r²SCAN gives the Ge–Hf complex (Ge_{Si}–Hf_{Si}) in beta-trisilicon tetranitride in P6_3/m, No. 176 (in the q = -2 charge state) a q_Bader(N) for one atom 3.4 Å from the defect center (lower of 2 distinct values at this distance) of -2.33 e, a Bader charge on a single N atom at 3.4 Å from the defect centre, the higher of 2 distinct values there of -2.23 e, a Bader charge of one N atom 3.6 Å from the defect center of -2.33 e, a Bader charge of one Si atom 3.8 Å from the defect center of 3.11 e, a Bader charge of one Si atom 3.9 Å from the defect center of 3.11 e and a Bader charge of one Si atom 4.0 Å from the defect center of 3.11 e. r2SCAN on r2SCAN+rVV10 geometries gives an N atom (bonded to 2 C and Ta; one of 4 alike) of intact adsorbed Ta(NMe2)5 on OH-terminated amorphous HfO2 (6.7 OH nm⁻²) (at a coverage of 0.84/nm²) (remark: one small patch, and a learned potential made the glass; a bond of the surface opens) a Bader effective charge of nitrogen in the ground state of -1.24 e, a N Bader charge (core-hole state, incl. hole charge) of -1.18 e, a number of electrons gained by the adsorbate on core-hole formation from Bader analysis, which overestimates the charge transfer of 0.11 and an initial-state ΔBE(N 1s) range across like atoms (max − min) of 0.52 eV. r2SCAN on r2SCAN+rVV10 geometries gives an N atom (bonded to 2 C and Sn; N-C 1.44 Å, N-Sn 2.02 Å) of intact adsorbed Sn(NMe2)4 on bare TiN(100) (coverage 0.86 per nm²) (remark: at best metastable, as a reacted form is lower; the hole is probably overscreened in this small cell; a charge-transfer final state, so the main line may lie higher) a N Bader charge (core-hole state, incl. hole charge) of -1.19 e and a number of electrons gained by the adsorbate on core-hole formation from Bader analysis, which overestimates the charge transfer of 0.90. r2SCAN on r2SCAN+rVV10 geometries predicts that an N atom (in H8NSi3; bonded to 3 Si, and to Zn of the surface) of reacted trisilylamine (split into H8NSi3 (on O and Zn) and H (on Zn)) on hydroxylated w-ZnO(0001) with a bridging OH coverage of 5.6 nm⁻² (at a coverage of 0.92/nm²) (remark: the slab has an unscreened polarization field; other products may be lower) has a Bader effective charge of nitrogen in the ground state of -2.25 e, a N Bader charge (core-hole state, incl. hole charge) of -1.73 e and a number of electrons gained by the adsorbate on core-hole formation from Bader analysis, which overestimates the charge transfer of 0.29. r2SCAN on r2SCAN+rVV10 geometries predicts that an N atom (in C6H18N3Sn; bonded to 2 C and Sn) of reacted Sn(NMe2)4 (split into C6H18N3Sn (on Ge) and C2H6N (on Ge)) on Ge(100)-p(2×2) (clean, buckled dimers) (at a coverage of 0.78/nm²) (remark: other products may be lower) has a Bader effective charge of nitrogen in the ground state of -1.32 e, a N Bader charge (core-hole state, incl. hole charge) of -1.21 e and a number of electrons gained by the adsorbate on core-hole formation from Bader analysis, which overestimates the charge transfer of 0.24. r²SCAN predicts that the B–Hf complex (B_{Al}–Hf_{Al}) in aluminium nitride (in the q = -1 charge state) (remark: the ground state's spin is unsure) has a Bader charge of one N atom 1.5 Å from the defect center of -2.12 e, a Bader charge of one Al atom 2.3 Å from the defect center of 2.39 e, an avg. Bader charge (2 N sites, 2.3 Å from defect center) of -2.21 e, an avg. Bader charge (2 N sites, 2.4 Å from defect center) of -2.33 e, a Bader charge of one Al atom 2.7 Å from the defect center of 2.39 e and a Bader charge of one Al atom 2.9 Å from the defect center of 2.39 e. r2SCAN on r2SCAN+rVV10 geometries predicts that an N atom (in a molecule with no bond to the surface; bonded to 2 C and Zr; one of 4 alike) of intact adsorbed Zr(NEtMe)4 on α-cristobalite SiO2(101) slab terminated by 2.4 Me3SiO and 2.4 OH groups per nm² of surface (at a coverage of 0.61/nm²) (remark: one of several forms of this termination) has a Bader effective charge of nitrogen in the ground state of -1.32 e, a N Bader charge (core-hole state, incl. hole charge) of -1.22 e, a number of electrons gained by the adsorbate on core-hole formation from Bader analysis, which overestimates the charge transfer of 0.06 and an initial-state ΔBE(N 1s) range across like atoms (max − min) of 0.09 eV. r²SCAN predicts that the C–Mg complex (C_{N}–Mg_{B}) in h-boron nitride in P6_3/mmc, No. 194 (at the experimental lattice parameters, charge state 0) has an avg. Bader charge (2 N sites, 1.9 Å from defect center) of -2.10 e, a Bader charge of one B atom 2.1 Å from the defect center of 2.12 e, a Bader charge of one B atom 2.2 Å from the defect center of 2.13 e, an avg. Bader charge (2 B sites, 2.7 Å from defect center) of 2.22 e, an avg. Bader charge (2 N sites, 2.8 Å from defect center) of -2.22 e and an avg. Bader charge (2 B sites, 3.0 Å from defect center) of 2.21 e. r2SCAN on r2SCAN+rVV10 geometries predicts that an N atom (bonded to 2 C and Ta, and to Ni of the surface) of intact adsorbed Ta(NMe2)5 on bare NiSi(010), in the setting Pnma, whose b is the shortest axis (coverage 0.44 per nm²) (remark: the thin slab distorts; the surface is metastable, as it has a lower form; at best metastable, as a reacted form is lower) has a Bader effective charge of nitrogen in the ground state of -1.23 e, a N Bader charge (core-hole state, incl. hole charge) of -1.18 e and a number of electrons gained by the adsorbate on core-hole formation from Bader analysis, which overestimates the charge transfer of 0.54.